Simulation summary

Compound; Case; Method; Remark; ⁷¹Ga quadrupolar coupling constant C_Q [MHz]
a-InGaZnO4; "Ga atom (bonded to 4 O; 2.89 Å from the defect) at an O vacancy (charge 0; the missing O was bonded to 2 Ga and 1 Zn; nearest metals In at 2.1 Å, Zn at 2.1 Å, Ga at 2.2 Å, Ga at 2.9 Å and In at 3.2 Å)"; HSE06 on r²SCAN geometries; "such values missed their lab check; a learned potential made the glass"; 18.4
a-Ga2O3; "Ga atom (bonded to 4 O; 3.36 Å from the defect) at an O vacancy holding one H (charge +1; as H on metal; the missing O was bonded to 4 Ga; nearest metals Ga at 1.8 Å, Ga at 2.1 Å, Ga at 2.2 Å, Ga at 2.3 Å and Ga at 3.4 Å)"; LAK on r²SCAN geometries; "such values missed their lab check; a learned potential made the glass"; 23.6